PBE+D3(BJ) gives AlInP2 (space group #115) (remark: doubtful: it includes the strain energy of another functional's geometry) a ΔH_mix relative to AlP (F-43m) and InP (F-43m) of 13.28 meV/atom.